Relaxed structures from a DFT study of these cases:
- interstitial P in Ti2AlC (P63/mmc)
- a neutral Al vacancy in Ti2AlC (P63/mmc)
- P trapped at a vacancy of Al in Ti2AlC (P63/mmc)
- a neutral C vacancy in Ti2AlC (P63/mmc)
- P trapped at a vacancy of C in Ti2AlC (P63/mmc)
- a neutral Ti vacancy in Ti2AlC (P63/mmc); reconstructed, with one Al atom moved from its own site to a site of Ti
- P trapped at a vacancy of Ti in Ti2AlC (P63/mmc)
- P migration by the interstitial mechanism in Ti2AlC (P63/mmc)

They can include metastable forms, forms that only their symmetry keeps from distorting, and reference structures, such as a clean host or a free molecule. Many lattices were held, and may come from another functional. Learned potentials proposed many of the starting structures, and made any amorphous part.

A supercell (32 Al, 32 C, 1 P and 64 Ti atoms), relaxed in r2SCAN:
129
Lattice="6.1131 -10.5883 0 -6.1131 -10.5883 0 0 0 -13.7095" pbc="T T T"
C 0 -15.872 -13.662
C -1.52 -13.239 -13.663
C 1.521 -13.239 -13.662
C 0 -10.585 -13.698
C -3.054 -5.294 -13.699
C 3.055 -5.294 -13.699
Ti 0 -19.426 -12.595
Ti -4.597 -11.463 -12.595
Ti 4.597 -11.463 -12.595
Ti -3.068 -8.83 -12.581
Ti 0 -8.819 -12.562
Ti 3.069 -8.83 -12.582
Ti -1.525 -6.177 -12.563
Ti 1.525 -6.177 -12.563
Ti 0.001 -3.514 -12.581
Ti -1.539 -16.774 -12.543
Ti 1.539 -16.774 -12.543
Ti -3.07 -14.12 -12.543
Ti 0 -14.116 -12.516
Ti 3.071 -14.12 -12.543
Ti -1.532 -11.456 -12.542
Ti 1.533 -11.456 -12.542
Al 0 -17.678 -10.281
Al -1.549 -15.006 -10.281
Al 1.55 -15.005 -10.281
Al -3.087 -12.332 -10.281
Al 0 -12.33 -10.281
Al 3.087 -12.332 -10.281
Al -4.59 -9.708 -10.281
Al -1.538 -9.684 -10.281
Al 1.538 -9.684 -10.281
Al 4.59 -9.708 -10.281
Al -3.043 -7.071 -10.281
Al 0 -7.053 -10.281
Al 3.043 -7.071 -10.281
Al -1.506 -4.412 -10.281
Al 1.507 -4.411 -10.281
Al 0 -1.754 -10.281
Ti 0 -19.426 -7.967
Ti -1.539 -16.774 -8.019
Ti 1.539 -16.774 -8.02
Ti -3.07 -14.12 -8.019
Ti 0 -14.115 -8.047
Ti 3.071 -14.12 -8.019
Ti -4.597 -11.463 -7.968
Ti -1.533 -11.456 -8.021
Ti 1.533 -11.456 -8.021
Ti 4.597 -11.463 -7.968
Ti -3.068 -8.83 -7.981
Ti 0 -8.819 -8
Ti 3.068 -8.83 -7.981
Ti -1.525 -6.176 -7.999
Ti 1.525 -6.177 -8
Ti 0 -3.514 -7.981
C 0 -15.872 -6.901
C -1.52 -13.239 -6.9
C 1.521 -13.239 -6.901
C 0 -10.585 -6.865
C -3.054 -5.294 -6.863
C 3.055 -5.294 -6.863
C -3.064 -10.585 -6.837
C 3.064 -10.585 -6.835
C -4.588 -7.948 -6.837
C -1.531 -7.941 -6.847
C 1.531 -7.941 -6.848
C 4.588 -7.948 -6.836
C 0 -5.289 -6.848
C -1.522 -2.638 -6.836
C 1.523 -2.639 -6.835
C 0 0 -6.803
Ti 0 -17.594 -5.739
Ti -1.52 -14.994 -5.734
Ti 1.519 -14.995 -5.735
Ti -3.011 -12.377 -5.741
Ti 0.001 -12.362 -5.736
Ti 3.012 -12.378 -5.742
Ti -1.528 -9.712 -5.697
Ti 1.526 -9.711 -5.698
Ti -3.064 -7.053 -5.696
Ti 0 -7.056 -5.696
Ti 3.064 -7.054 -5.695
Ti -1.535 -4.405 -5.695
Ti 1.535 -4.406 -5.696
Ti -4.596 -9.71 -5.604
Ti 4.596 -9.712 -5.603
Ti 0.002 -1.751 -5.603
Al -0.002 -18.872 -3.427
Al -1.565 -16.662 -3.426
Al 1.562 -16.666 -3.427
Al -2.992 -14.195 -3.426
Al 2.978 -14.211 -3.426
Al -0.001 -14.12 -3.426
Al 4.13 -11.767 -3.426
Al -4.098 -11.707 -3.427
Al -1.407 -11.494 -3.427
Al 1.429 -11.491 -3.426
Al -0.001 -8.826 -3.427
Al -2.909 -8.742 -3.427
Al 2.905 -8.743 -3.426
Al -1.533 -6.176 -3.427
Al 1.535 -6.178 -3.426
Al 0.003 -3.712 -3.426
P -0.003 -0.004 -3.426
Ti 4.596 -9.713 -1.25
Ti -4.596 -9.711 -1.25
Ti -1.527 -9.712 -1.157
Ti 1.527 -9.712 -1.155
Ti -3.064 -7.053 -1.158
Ti 0.001 -7.056 -1.158
Ti 3.064 -7.054 -1.158
Ti -1.535 -4.405 -1.158
Ti 1.536 -4.407 -1.157
Ti 0.002 -1.752 -1.249
Ti 0 -17.594 -1.114
Ti -1.52 -14.994 -1.119
Ti 1.519 -14.995 -1.118
Ti -3.011 -12.377 -1.112
Ti 0.002 -12.362 -1.117
Ti 3.012 -12.378 -1.111
C -3.064 -10.585 -0.017
C 3.064 -10.585 -0.018
C -4.588 -7.948 -0.016
C -1.531 -7.941 -0.006
C 1.531 -7.941 -0.005
C 4.588 -7.949 -0.017
C 0 -5.289 -0.005
C -1.522 -2.639 -0.017
C 1.524 -2.639 -0.018
C 0 0 -0.05

A supercell (32 Al, 32 C, 1 P and 64 Ti atoms), relaxed in r2SCAN:
129
Lattice="6.1131 -10.5883 0 -6.1131 -10.5883 0 0 0 -13.7095" pbc="T T T"
C -1.505 -18.549 -13.694
C 0.012 -15.902 -13.687
C 1.54 -13.253 -13.701
C -6.097 -10.6 -13.686
C -3.047 -10.589 -13.696
C 0.008 -10.601 -13.7
C 3.071 -10.6 -13.701
C -4.573 -7.954 -13.66
C -1.521 -7.953 -13.688
C -3.056 -5.316 -13.695
Ti -1.562 -16.76 -12.594
Ti -3.048 -14.149 -12.59
Ti 0.001 -14.129 -12.555
Ti -4.567 -11.535 -12.59
Ti 4.599 -11.496 -12.554
Ti 0.021 -8.83 -12.556
Ti -1.478 -6.161 -12.593
Ti 1.528 -6.179 -12.591
Ti 0.027 -3.537 -12.59
Ti 0.03 -19.432 -12.461
Ti 1.526 -16.79 -12.463
Ti 3.074 -14.145 -12.544
Ti -1.532 -11.483 -12.541
Ti 1.539 -11.486 -12.549
Ti -3.048 -8.819 -12.463
Ti 3.074 -8.827 -12.545
Al -0.616 -17.666 -10.28
Al -1.519 -15.018 -10.281
Al 1.51 -14.817 -10.281
Al -2.964 -12.582 -10.281
Al 3.061 -12.381 -10.281
Al 0.002 -12.349 -10.281
Al -4.221 -10.262 -10.281
Al -1.339 -9.78 -10.281
Al 4.442 -9.837 -10.281
Al 1.555 -9.718 -10.281
P -4.578 -7.957 -10.281
Al 0.011 -7.062 -10.281
Al 2.849 -7.031 -10.281
Al -2.736 -6.535 -10.281
Al 1.537 -4.423 -10.281
Al -1.376 -4.252 -10.281
Al 0.019 -1.768 -10.281
Ti 0.029 -19.431 -8.101
Ti 1.525 -16.79 -8.099
Ti -3.049 -8.818 -8.099
Ti -1.563 -16.76 -7.968
Ti -3.049 -14.149 -7.972
Ti 0 -14.128 -8.007
Ti 3.073 -14.144 -8.018
Ti -4.568 -11.534 -7.972
Ti -1.532 -11.483 -8.02
Ti 1.538 -11.486 -8.013
Ti 4.598 -11.496 -8.008
Ti 0.02 -8.829 -8.005
Ti 3.074 -8.826 -8.017
Ti -1.479 -6.16 -7.969
Ti 1.527 -6.179 -7.971
Ti 0.026 -3.537 -7.972
C -1.506 -18.549 -6.868
C 0.011 -15.902 -6.875
C 1.539 -13.252 -6.861
C -6.098 -10.599 -6.876
C -3.048 -10.589 -6.866
C 0.007 -10.601 -6.862
C 3.07 -10.6 -6.861
C -4.574 -7.954 -6.902
C -1.521 -7.952 -6.874
C -3.057 -5.316 -6.867
C -4.568 -13.257 -6.808
C -1.517 -13.246 -6.844
C 1.541 -7.956 -6.842
C 0.014 -5.298 -6.809
C 3.058 -5.309 -6.807
C -1.521 -2.662 -6.844
Ti 0.023 -17.667 -5.738
Ti -1.506 -15.011 -5.688
Ti 1.536 -15.026 -5.726
Ti -3.034 -12.355 -5.69
Ti 0.012 -12.363 -5.709
Ti 3.063 -12.366 -5.709
Ti -4.574 -9.705 -5.74
Ti -1.527 -9.709 -5.726
Ti 1.541 -9.723 -5.708
Ti 4.609 -9.716 -5.727
Ti -3.058 -7.079 -5.738
Ti 0.006 -7.082 -5.686
Ti 3.072 -7.088 -5.687
Ti -1.534 -4.421 -5.689
Ti 1.538 -4.426 -5.661
Ti 0.002 -1.768 -5.688
Al 0.016 -19.424 -3.426
Al -1.487 -16.797 -3.426
Al 1.54 -16.787 -3.426
Al -3.025 -14.123 -3.426
Al 0.03 -14.13 -3.426
Al 3.043 -14.129 -3.426
Al -4.575 -11.454 -3.426
Al -1.501 -11.47 -3.426
Al 1.539 -11.489 -3.426
Al 4.585 -11.474 -3.426
Al 0.004 -8.855 -3.426
Al 3.078 -8.862 -3.426
Al -3.049 -8.835 -3.426
Al -1.546 -6.21 -3.426
Al 1.542 -6.212 -3.426
Al -0.011 -3.539 -3.426
Ti -1.505 -15.011 -1.165
Ti -3.033 -12.355 -1.163
Ti 0.007 -7.083 -1.166
Ti 3.073 -7.089 -1.165
Ti -1.533 -4.421 -1.164
Ti 1.539 -4.427 -1.192
Ti 0.003 -1.769 -1.164
Ti 0.024 -17.667 -1.114
Ti 1.536 -15.027 -1.126
Ti 0.013 -12.364 -1.143
Ti 3.064 -12.366 -1.143
Ti -4.573 -9.706 -1.113
Ti -1.526 -9.71 -1.126
Ti 1.541 -9.723 -1.144
Ti 4.61 -9.716 -1.126
Ti -3.057 -7.079 -1.115
C -4.567 -13.257 -0.045
C -1.516 -13.247 -0.008
C 1.542 -7.957 -0.01
C 0.015 -5.299 -0.044
C 3.059 -5.309 -0.045
C -1.52 -2.662 -0.008

A supercell (31 Al, 32 C, 1 P and 64 Ti atoms), relaxed in r2SCAN:
128
Lattice="6.1131 -10.5883 0 -6.1131 -10.5883 0 0 0 -13.7095" pbc="T T T"
C 0 -15.885 -13.705
C -1.528 -13.239 -13.704
C 1.528 -13.239 -13.704
C -3.058 -10.589 -13.705
C 0 -10.589 -13.704
C 3.058 -10.589 -13.704
C -4.586 -7.942 -13.705
C -1.53 -7.942 -13.705
C 1.53 -7.942 -13.705
C 4.586 -7.942 -13.705
Ti 0 -19.422 -12.562
Ti -1.537 -16.762 -12.563
Ti 1.536 -16.762 -12.562
Ti -3.074 -14.121 -12.581
Ti 0 -14.121 -12.554
Ti 3.073 -14.121 -12.581
Ti -4.594 -11.487 -12.582
Ti -1.529 -11.473 -12.555
Ti 1.529 -11.473 -12.555
Ti 4.594 -11.487 -12.582
Ti -3.058 -8.824 -12.555
Ti 0 -8.824 -12.555
Ti 3.057 -8.824 -12.555
Ti -1.521 -6.162 -12.582
Ti 1.521 -6.162 -12.583
Ti 0 -3.532 -12.611
Al -0.001 -17.645 -10.281
Al -1.552 -14.994 -10.281
Al 1.551 -14.994 -10.281
Al -3.071 -12.361 -10.281
Al -0.001 -12.352 -10.281
Al 3.07 -12.361 -10.281
Al -4.59 -9.727 -10.281
Al -1.528 -9.705 -10.281
Al 1.527 -9.705 -10.281
Al 4.589 -9.727 -10.281
Al -3.04 -7.043 -10.281
Al 0 -7.042 -10.281
Al 3.04 -7.042 -10.281
Al -1.51 -4.401 -10.281
Al 1.509 -4.401 -10.281
Al 0 -1.788 -10.281
Ti 0 -19.423 -7.999
Ti -1.537 -16.762 -7.999
Ti 1.536 -16.762 -7.999
Ti -3.074 -14.121 -7.98
Ti 0 -14.121 -8.008
Ti 3.073 -14.121 -7.981
Ti -4.594 -11.487 -7.98
Ti -1.529 -11.473 -8.007
Ti 1.528 -11.473 -8.007
Ti 4.594 -11.487 -7.98
Ti -3.058 -8.824 -8.007
Ti 0 -8.824 -8.007
Ti 3.057 -8.824 -8.007
Ti -1.521 -6.162 -7.979
Ti 1.521 -6.162 -7.979
Ti 0 -3.532 -7.952
C 0 -15.885 -6.857
C -1.528 -13.239 -6.858
C 1.528 -13.239 -6.858
C -3.058 -10.589 -6.857
C 0 -10.589 -6.858
C 3.058 -10.588 -6.857
C -4.586 -7.942 -6.857
C -1.53 -7.942 -6.857
C 1.53 -7.942 -6.857
C 4.586 -7.942 -6.857
C -3.048 -5.29 -6.828
C 0 -5.288 -6.792
C 3.046 -5.29 -6.827
C -1.522 -2.652 -6.794
C 1.521 -2.652 -6.794
C 0 -0.012 -6.829
Ti 0 -17.649 -5.704
Ti -1.526 -15 -5.7
Ti 1.526 -15 -5.7
Ti 0 -12.356 -5.704
Ti -3.039 -12.344 -5.696
Ti 3.038 -12.344 -5.697
Ti -4.584 -9.706 -5.7
Ti -1.531 -9.706 -5.703
Ti 1.53 -9.706 -5.703
Ti 4.583 -9.706 -5.7
Ti -3.057 -7.062 -5.699
Ti 0 -7.081 -5.697
Ti 3.057 -7.062 -5.699
Ti -1.526 -4.411 -5.621
Ti 1.525 -4.41 -5.618
Ti 0 -1.766 -5.619
Al 0 -19.411 -3.426
Al -1.52 -16.769 -3.426
Al 1.52 -16.769 -3.426
Al -2.933 -14.068 -3.426
Al -0.001 -14.133 -3.426
Al 2.942 -14.068 -3.427
Al -1.492 -11.46 -3.426
Al 1.492 -11.46 -3.426
Al -4.473 -11.4 -3.426
Al 4.474 -11.401 -3.426
Al 0 -8.868 -3.426
Al -3.071 -8.82 -3.426
Al 3.069 -8.82 -3.426
Al -1.539 -6.309 -3.427
Al 1.542 -6.314 -3.426
P -0.018 -3.525 -3.426
Ti -1.526 -15 -1.152
Ti 1.526 -15 -1.153
Ti -3.039 -12.344 -1.156
Ti 3.038 -12.344 -1.155
Ti -4.584 -9.706 -1.152
Ti 4.583 -9.706 -1.152
Ti -3.057 -7.062 -1.153
Ti 0 -7.081 -1.156
Ti 3.057 -7.062 -1.153
Ti -1.527 -4.41 -1.232
Ti 1.525 -4.41 -1.235
Ti 0 -1.767 -1.232
Ti 0 -17.649 -1.148
Ti 0 -12.356 -1.148
Ti -1.531 -9.706 -1.149
Ti 1.53 -9.706 -1.149
C 0 -5.288 -0.06
C -1.522 -2.652 -0.058
C 1.521 -2.652 -0.059
C -3.048 -5.29 -0.025
C 3.046 -5.29 -0.026
C 0 -0.012 -0.023

A supercell (32 Al, 31 C, 1 P and 64 Ti atoms), relaxed in r2SCAN:
128
Lattice="6.1131 -10.5883 0 -6.1131 -10.5883 0 0 0 -13.7095" pbc="T T T"
C -1.519 -7.936 -13.706
C 1.521 -7.936 -13.706
C 0.001 -5.303 -13.706
Ti -1.531 -16.751 -12.559
Ti 1.533 -16.751 -12.559
Ti -3.045 -14.129 -12.559
Ti 0.001 -14.117 -12.557
Ti 3.047 -14.129 -12.559
Ti -1.513 -11.474 -12.559
Ti 1.514 -11.474 -12.559
Ti -3.043 -8.816 -12.556
Ti 0.001 -8.825 -12.553
Ti 3.044 -8.816 -12.556
Ti -1.528 -6.177 -12.553
Ti 1.53 -6.177 -12.553
Ti 0.001 -3.543 -12.555
Ti 0.001 -19.256 -12.479
Ti -4.449 -11.549 -12.479
Ti 4.451 -11.549 -12.479
Al 0.001 -17.595 -10.255
Al -1.528 -14.998 -10.276
Al 1.529 -14.998 -10.276
Al -3.011 -12.377 -10.255
Al 0.001 -12.35 -10.276
Al 3.012 -12.377 -10.255
Al -4.566 -9.694 -10.273
Al -1.532 -9.707 -10.281
Al 1.534 -9.707 -10.281
Al 4.568 -9.694 -10.273
Al -3.059 -7.059 -10.281
Al 0.001 -7.057 -10.28
Al 3.061 -7.059 -10.281
Al -1.528 -4.404 -10.281
Al 1.529 -4.404 -10.281
Al 0.001 -1.783 -10.274
Ti 0.001 -19.412 -8.012
Ti -1.528 -16.763 -8.001
Ti 1.53 -16.763 -8.001
Ti -3.055 -14.119 -8.002
Ti 0.001 -14.118 -8.002
Ti 3.056 -14.119 -8.002
Ti -4.584 -11.471 -8.012
Ti -1.526 -11.471 -8.002
Ti 1.527 -11.471 -8.002
Ti 4.586 -11.471 -8.013
Ti -3.056 -8.824 -8.003
Ti 0.001 -8.824 -8.009
Ti 3.057 -8.824 -8.003
Ti -1.528 -6.176 -8.008
Ti 1.53 -6.176 -8.008
Ti 0.001 -3.529 -8.003
C 0.001 -15.881 -6.851
C -1.526 -13.236 -6.851
C 1.528 -13.236 -6.851
C -3.057 -10.588 -6.855
C 0.001 -10.588 -6.855
C 3.059 -10.588 -6.855
C -4.585 -7.943 -6.855
C -1.526 -7.94 -6.858
C 1.528 -7.94 -6.859
C 4.587 -7.943 -6.855
C -3.056 -5.294 -6.855
C 0.001 -5.295 -6.858
C 3.057 -5.294 -6.855
C -1.527 -2.645 -6.855
C 1.528 -2.645 -6.855
C 0.001 0 -6.855
Ti 0.001 -17.647 -5.707
Ti -1.528 -15 -5.702
Ti 1.53 -15 -5.702
Ti -3.056 -12.352 -5.707
Ti 0.001 -12.352 -5.701
Ti 3.057 -12.352 -5.707
Ti -4.584 -9.706 -5.697
Ti -1.526 -9.705 -5.708
Ti 1.527 -9.705 -5.708
Ti 4.586 -9.706 -5.697
Ti -3.054 -7.057 -5.708
Ti 0.001 -7.058 -5.707
Ti 3.056 -7.057 -5.708
Ti -1.528 -4.413 -5.709
Ti 1.53 -4.413 -5.709
Ti 0.001 -1.764 -5.698
Al -3.011 -8.8 -3.455
Al 3.012 -8.799 -3.455
Al 0.001 -3.582 -3.455
Al 0.001 -19.393 -3.436
Al -1.528 -16.772 -3.429
Al 1.529 -16.772 -3.429
Al -3.059 -14.117 -3.429
Al 0.001 -14.119 -3.43
Al 3.061 -14.117 -3.429
Al -4.566 -11.482 -3.437
Al -1.532 -11.469 -3.428
Al 1.534 -11.469 -3.428
Al 4.568 -11.482 -3.437
Al 0.001 -8.826 -3.434
Al -1.528 -6.178 -3.434
Al 1.529 -6.178 -3.434
Ti 0.001 -17.633 -1.154
Ti -1.528 -14.999 -1.156
Ti 1.53 -14.999 -1.156
Ti -3.043 -12.36 -1.154
Ti 0.001 -12.352 -1.157
Ti 3.044 -12.36 -1.154
Ti -1.513 -9.702 -1.151
Ti 1.514 -9.702 -1.151
Ti -4.449 -9.627 -1.231
Ti 4.451 -9.627 -1.231
Ti 0.001 -7.059 -1.153
Ti -3.045 -7.048 -1.151
Ti 3.047 -7.048 -1.151
Ti -1.531 -4.425 -1.151
Ti 1.533 -4.425 -1.151
Ti 0.001 -1.921 -1.231
C 0.001 -15.873 -0.004
C -4.57 -13.258 -0.001
C -1.519 -13.24 -0.004
C 1.521 -13.24 -0.004
C -3.029 -10.588 -0.001
C 0.001 -10.588 0
C 3.031 -10.588 0
C -4.57 -7.918 0
C 4.572 -7.918 0
C -3.056 -5.294 0
C 3.057 -5.294 0
C -1.541 -2.67 0
P 0.001 0 -0.001

A supercell (32 Al, 32 C, 1 P and 63 Ti atoms), relaxed in r2SCAN:
128
Lattice="6.1131 -10.5883 0 -6.1131 -10.5883 0 0 0 -13.7095" pbc="T T T"
C -3.051 -15.886 -13.703
C -4.552 -13.256 -13.671
C -1.524 -13.241 -13.703
C -3.062 -10.6 -13.701
C 0.001 -10.593 -13.704
C -1.53 -7.941 -13.706
C 1.532 -7.942 -13.706
C 0.006 -5.287 -13.703
Ti -0.005 -19.418 -12.584
Ti -1.519 -16.78 -12.565
Ti 1.528 -16.766 -12.562
Ti 0.017 -14.118 -12.566
Ti 3.059 -14.111 -12.584
Ti -4.599 -11.478 -12.56
Ti -1.523 -11.474 -12.553
Ti 1.549 -11.473 -12.584
Ti 4.601 -11.482 -12.62
Ti -3.057 -8.827 -12.56
Ti 0.001 -8.826 -12.554
Ti 3.067 -8.843 -12.586
Ti -1.526 -6.177 -12.56
Ti 1.531 -6.183 -12.554
Ti -0.003 -3.517 -12.563
Ti -3.034 -14.132 -12.54
Al -0.004 -17.661 -10.283
Al -1.511 -15.006 -10.278
Al 1.539 -14.987 -10.284
Al 0.019 -12.352 -10.287
Al -3.074 -12.349 -10.277
Al 3.077 -12.346 -10.29
Al -4.603 -9.709 -10.282
Al -1.533 -9.704 -10.283
Al 1.539 -9.712 -10.287
Al 4.589 -9.728 -10.289
Al -3.058 -7.057 -10.284
Al -0.004 -7.054 -10.282
Al 3.062 -7.077 -10.286
Al -1.534 -4.393 -10.281
Al 1.514 -4.398 -10.277
Al -0.024 -1.751 -10.282
Ti -0.013 -19.422 -7.987
Ti -1.534 -16.769 -8.001
Ti 1.523 -16.763 -8.007
Ti -3.07 -14.111 -8
Ti 0.001 -14.112 -8
Ti 3.057 -14.102 -7.985
Ti -4.606 -11.47 -7.986
Ti -1.536 -11.472 -8.007
Ti 1.536 -11.471 -7.992
Ti 4.577 -11.469 -7.963
Ti -3.063 -8.824 -8.006
Ti -0.007 -8.821 -8.011
Ti 3.058 -8.832 -7.991
Ti -1.533 -6.173 -8.006
Ti 1.523 -6.172 -8.007
Ti -0.014 -3.514 -7.983
C 1.521 -18.528 -6.857
C -0.006 -15.88 -6.857
C 3.051 -15.879 -6.857
C -1.536 -13.234 -6.855
C -3.063 -10.589 -6.856
C -0.008 -10.587 -6.862
C -1.534 -7.939 -6.858
C 1.522 -7.937 -6.86
C -0.004 -5.29 -6.855
C 3.051 -5.29 -6.856
C 1.527 -13.228 -6.836
C 4.573 -13.225 -6.8
C 3.052 -10.586 -6.817
C 6.098 -10.585 -6.804
C 4.577 -7.945 -6.838
C 1.511 -2.638 -6.83
Ti -0.006 -17.645 -5.702
Ti -1.534 -14.999 -5.703
Ti 1.523 -14.998 -5.701
Ti -3.065 -12.353 -5.695
Ti -0.008 -12.347 -5.702
Ti -4.577 -9.697 -5.695
Ti -1.534 -9.706 -5.703
Ti 1.503 -9.693 -5.704
Ti -3.064 -7.056 -5.702
Ti -0.004 -7.054 -5.703
Ti 3.048 -7.056 -5.702
Ti -1.533 -4.425 -5.694
Ti 1.524 -4.407 -5.696
Ti 3.044 -12.343 -5.631
Ti 4.571 -9.701 -5.635
Ti -0.015 -1.754 -5.65
P 4.332 -11.31 -3.512
Al 0.125 -19.337 -3.429
Al -1.532 -16.764 -3.428
Al 1.508 -16.755 -3.429
Al 3.043 -14.274 -3.429
Al -3.033 -14.134 -3.42
Al -0.007 -14.121 -3.428
Al -1.551 -11.479 -3.424
Al -4.499 -11.442 -3.424
Al 1.396 -11.418 -3.433
Al -3.017 -8.813 -3.427
Al -0.032 -8.819 -3.425
Al 2.944 -8.75 -3.433
Al -1.529 -6.224 -3.428
Al 1.526 -6.154 -3.424
Al 0.021 -3.627 -3.425
Ti 0.003 -17.646 -1.158
Ti 1.528 -15.005 -1.157
Ti -0.002 -12.352 -1.157
Ti 3.067 -12.347 -1.239
Ti -4.575 -9.722 -1.16
Ti 1.51 -9.696 -1.155
Ti 4.585 -9.72 -1.239
Ti -3.058 -7.059 -1.158
Ti 3.055 -7.059 -1.157
Ti -1.511 -4.415 -1.16
Ti -1.519 -15.007 -1.147
Ti -3.058 -12.363 -1.139
Ti -1.527 -9.71 -1.145
Ti 0.004 -7.06 -1.146
Ti 1.536 -4.41 -1.139
Al 0.086 -1.814 -1.115
C 3.074 -10.6 -0.061
C 6.111 -10.59 -0.051
C -1.529 -2.647 -0.055
C 0.004 -15.886 0
C 1.546 -13.228 -0.032
C -4.586 -7.951 -0.006
C 4.587 -7.962 -0.031
C -3.049 -5.29 -0.005
